Simulation summary

With r2SCAN+rVV10, we obtain for a neutral vacant Zr site in tetragonal ZrO₂ (24-atom cell) (remark: doubtful) a net spin magnetisation per cell of 4 Bohr magnetons. With DFT (PBEsol), we obtain for N on the O site (site 3 of 6) in HfWO₅ [#25] (5% N) a net spin magnetisation per cell of 0.992 Bohr magnetons and a maximum spin magnetic moment on a single atom of 0.143 Bohr magnetons. Calculations on Ta on the Hf site in HfS₃ [#11] (under +1.5% of biaxial strain in the (001) plane, 1 in 8) with PBE+D3(BJ) (remark: doubtful: the moment doesn't fit the electron count, so bands are partly filled on this k-mesh) yield a net spin magnetisation per cell of 0.776 Bohr magnetons and a maximum spin magnetic moment on a single atom of 0.305 Bohr magnetons. Calculations on Sb on the Se site (site 1 of 2) in ordered AlSeCl₀.₅Br₀.₅ [#25] (under -1.2% of biaxial strain in the (001) plane (on the ordered crystal's own axes), 12.5% Sb) with B3LYP (remark: doubtful) yield a net spin magnetisation per cell of 0.500 Bohr magnetons and a maximum spin magnetic moment on a single atom of 0.126 Bohr magnetons. With HSEsol, we obtain for Ga substituting for Sn (site 1 of 2) in SnGeSiN4 [Pm] (1 in 4) (remark: doubtful) a net spin magnetisation per cell of 1 Bohr magnetons. With r2SCAN+D4, we obtain for Cd substituting for Al (site 1 of 3) in GaAl3N4 [Pm] (1 in 12) a net spin magnetisation per cell of 1 Bohr magnetons and a maximum spin magnetic moment on a single atom of 0.402 Bohr magnetons. Calculations on a neutral vacant Na site in Na₂ThF₆ [#189] (27-atom cell) with DFT (r2SCAN) yield a net spin magnetisation per cell of 1 Bohr magnetons and a maximum spin magnetic moment on a single atom of 0.099 Bohr magnetons. Calculations on Mn on the Cd site in wurtzite CdS [#186] (12.5% Mn) with DFT (LDA) yield a net spin magnetisation per cell of 5 Bohr magnetons and a maximum spin magnetic moment on a single atom of 4.084 Bohr magnetons. With PBEsol+D3(BJ), we obtain for a neutral H interstitial in MgO [Pm-3n] (24-atom cell) (remark: doubtful) a net spin magnetisation per cell of 0.155 Bohr magnetons and a maximum spin magnetic moment on a single atom of 0.016 Bohr magnetons. Calculations on Si on the In site (next to 1 In and 3 Se) in ordered InSe₀.₅S₀.₅ [#187] (under +0.8% of biaxial strain in the (0001) plane, 6.25% Si) with hybrid DFT (HSE06) (remark: doubtful) yield a net spin magnetisation per cell of 0.000 Bohr magnetons and a maximum spin magnetic moment on a single atom of 0.000 Bohr magnetons. Calculations on Bi substituting for Te (site 1 of 3) in WMoSTe3 [P-3m1] (1 in 18) with DFT (LDA) (remark: doubtful) yield a net spin magnetisation per cell of 0.197 Bohr magnetons and a maximum spin magnetic moment on a single atom of 0.042 Bohr magnetons. With rSCAN, we obtain for As on the O site in perovskite KTaO₃ (1 in 24) a net spin magnetisation per cell of 1 Bohr magnetons and a maximum spin magnetic moment on a single atom of 0.405 Bohr magnetons. With DFT (PBE), we obtain for Sn on the Sb site in trigonal Cs₃Sb₂Br₉ [#164] (1 in 4) (remark: doubtful: the moment doesn't fit the electron count, so bands are partly filled on this k-mesh) a net spin magnetisation per cell of 0.776 Bohr magnetons and a maximum spin magnetic moment on a single atom of 0.138 Bohr magnetons. With DFT (LDA), we obtain for N substituting for O (site 1 of 7) in Mg3Zn4O7 [Cm] (7.14% N) a net spin magnetisation per cell of 1 Bohr magnetons and a maximum spin magnetic moment on a single atom of 0.574 Bohr magnetons. Calculations on neutral interstitial F in ordered Ge₀.₅Si₀.₅O₂ [#4] (24-atom cell) with LAK yield a net spin magnetisation per cell of 1 Bohr magnetons and a maximum spin magnetic moment on a single atom of 0.593 Bohr magnetons. Calculations on P on the O site (next to 2 Al and 1 Sn) in Ga₂Al₂SnO₈ [#12] (6.25% P) with DFT (PBE) (remark: doubtful) yield a net spin magnetisation per cell of 1 Bohr magnetons.